Simulation summary

DFT-HSE06 run on cubic YbNi₄Cd (No. 216), (111) plane strained biaxially by -3% finished: density of electronic states g(E) within roughly 0.2 eV on either side of the Fermi level = 0.538 states/eV per atom, strain energy per atom = 19.27 meV atom⁻¹, mean in-plane stress (negative in compression) = -7.790 GPa
DFT-r2SCAN run on tetragonal ZnSc₂Zr (No. 123) finished: density of electronic states g(E) within roughly 0.2 eV on either side of the Fermi level = 0.984 states/eV per atom, average Fermi velocity = 2.381 10⁵ m/s, unscreened plasma energy averaged over polarisation directions = 3.298 eV, intraband plasma frequency ω_p (E ∥ ab) = 3.626 eV, c-axis Drude plasma frequency = 2.517 eV, product of resistivity and electron mean free path, averaged over directions = 13.80 10⁻¹⁶ Ω m²
DFT-r2SCAN run on trigonal PbSi₃ (No. 156) finished: density of electronic states g(E) within roughly 0.2 eV on either side of the Fermi level = 0.135 states/eV per atom
DFT-PBEsol run on cubic PdAlSb (No. 216), lattice fixed to that of NiAlSb finished: density of electronic states g(E) within roughly 0.2 eV on either side of the Fermi level = 0.247 states/eV per atom, average Fermi velocity = 7.775 10⁵ m/s
DFT-HSE06 run on tetragonal Ni₂AuGa (No. 123), biaxially strained by +2.4% in the (001) plane, cell otherwise fixed finished: density of electronic states g(E) within roughly 0.2 eV on either side of the Fermi level = 0.177 states/eV per atom, average Fermi velocity = 4.756 10⁵ m/s, strain energy per atom = 16.40 meV atom⁻¹, mean in-plane stress (negative in compression) = 7.855 GPa
LDA (VWN) run on cubic HfNb₃CN₃ (No. 221) finished: density of electronic states g(E) within roughly 0.2 eV on either side of the Fermi level = 0.456 states/eV per atom
r2SCAN+SOC run on tetragonal MgCdCu (No. 129) finished: density of electronic states g(E) within roughly 0.2 eV on either side of the Fermi level = 0.236 states/eV per atom
DFT-HSE06 run on cubic ZrPdCuSn (No. 216) finished: density of electronic states g(E) within roughly 0.2 eV on either side of the Fermi level = 0.298 states/eV per atom, average Fermi velocity = 7.724 10⁵ m/s, G_H = 37.98 GPa, Young's modulus (Voigt–Reuss–Hill average) = 104.6 GPa, stiffness matrix element C11 = 161.7 GPa, stiffness matrix element C12 = 131.2 GPa